According to r2SCAN+U, with a core hole, Mo2Cu3O9 [P-1] (element: O) has a maximum O 1s core-level shift between sites (r2SCAN+U) of 0.78 eV.